Calculated properties

Q: What does HSE06 give for VTl<sub>2</sub>NaBr<sub>6</sub> (R-3)?
A: The sizes of the largest moments within atomic spheres (V) is 1.83 μB.

Q: What does r²SCAN+rVV10 give for VSbSe<sub>3</sub> (Pnma)?
A: The mean Bader basin volume (V) is 10.7 Å³, the mean Bader basin volume (Sb) is 24.4 Å³ and the mean Bader basin volume (Se) is 27.9 Å³.